Calculated properties

Co3Mo2Pt (P-6m2); r²SCAN; mean atomic volume: 13 A^3/atom
Cs3CuF6 (P-1), at 2 GPa; SevenNet-l3i5 (machine-learned potential) (remark: doubtful; without LO-TO splitting); top zone-centre optical mode: 473 1/cm
Ag2MgSe4Si (I-42m), -3% [001] uniaxial strain; r²SCAN; mean atomic volume: 25 A^3/atom
AsBGaSb (Pmm2), at 3 GPa; r²SCAN; mean density of states in a window of roughly ±0.2 eV centred on EF: 0.029 states/eV per atom
Cd3Zn4S7 (R3m); PET-OMat-S (machine-learned potential); E_f: -0.7 eV atom⁻¹
HfLaRh2 (P4/mmm); HSE; mean density of states in a window of roughly ±0.2 eV centred on EF: 0.576 states/eV per atom; mean Fermi velocity ⟨vF⟩: 4.230 10⁵ m/s; polycrystalline shear modulus in the Voigt-Reuss-Hill approximation: 26.95 GPa; modulus of elasticity (Hill average): 75.58 GPa; elastic tensor component C11: 156.6 GPa; elastic tensor component C12: 114.0 GPa
AlMo2Ru (Ama2); GGA-PBEsol; mean atomic volume: 14 A^3/atom
AlGaNb2O8 (Cm); GGA-PBEsol; static εr: 14
Ag4Sn (C2/m); PET-MAD-S 1.6 (machine-learned potential) (remark: doubtful); polycrystalline shear modulus in the Voigt-Reuss-Hill approximation: 15.35 GPa; modulus of elasticity (Hill average): 43.15 GPa; ν (Hill average): 0.406; longitudinal sound velocity vl (polycrystalline): 3.146 km s⁻¹; vt (polycrystal): 1.253 km s⁻¹; Debye temperature derived from elastic moduli: 159.3 K
AgTeTl (Pnma); HSE; theoretical Eg: 1.2 eV
CrGaO8V2 (C2/m); WC; largest local magnetic moment (spin contribution): 2.690 μ_B
N2Zn (C2/m); DFT-LDA; theoretical Eg: 0.0 eV
Hg2MgS3 (Cc); HSE; mean atomic volume: 25 A^3/atom
CoFeMoPb (F-43m), constrained to the CrFeCoPb lattice; PBEsol+DMFT; theoretical Eg: 0.0 eV
InN2Sc (R-3m), +0.8% biaxial strain parallel to (0001); optB86b-vdW; mean atomic volume: 12 A^3/atom
BeGeNa2S2Se2 (C2); PET-MAD-S 1.6 (machine-learned potential); polycrystalline shear modulus in the Voigt-Reuss-Hill approximation: 16.69 GPa; modulus of elasticity (Hill average): 43.51 GPa; highest Gamma-point phonon wavenumber of the calculated cell: 562.6 1/cm; alloy formation enthalpy from the I-4 parent compounds Na2BeGeSe4 and Na2BeGeS4: 3.375 meV atom⁻¹; ν (Hill average): 0.303; longitudinal sound velocity vl (polycrystalline): 4.268 km s⁻¹
PbSi2Ge2 (Cm); r²SCAN+rVV10; mean density of states in a window of roughly ±0.2 eV centred on EF: 0.046 states/eV per atom
Cl6CsSrTl (P312); r²SCAN+D4 (remark: without LO-TO splitting); top zone-centre optical mode: 243 1/cm
moganite (silica); r²SCAN+D3(BJ)-ATM (remark: doubtful: it includes the strain energy of another functional's geometry); E_f: -3.0 eV atom⁻¹; vs expt.: SiO2 (α-quartz): formation enthalpy -910.7 kJ/mol (298 K, assessed for consistency with phase equilibria)
HgMn3Te4 (P1), +3% [010] uniaxial strain; PBEsol+DMFT; largest screened d-shell local moment in the paramagnetic phase: 4.815 μ_B; maximum equal-time d-shell moment: 4.834 μ_B
Hf4C3O (Cmmm); PET-OMAD-S (machine-learned potential); lowest Γ-point phonon frequency excluding acoustic modes (imaginary reported as negative): 125.3 1/cm
AlC2Hf (P4/mmm), -1.2% [001] uniaxial strain; MS0; mean density of states in a window of roughly ±0.2 eV centred on EF: 0.565 states/eV per atom; mean Fermi velocity ⟨vF⟩: 4.686 10⁵ m/s; strain-induced change in total energy: 1.395 meV atom⁻¹; uniaxial normal stress (compression negative): -3.372 GPa
TaTiSn2C4 (P3m1); GGA-PBEsol; mean atomic volume: 15 A^3/atom
AgZr4InC2 (P-6m2); OFR2; mean density of states in a window of roughly ±0.2 eV centred on EF: 0.632 states/eV per atom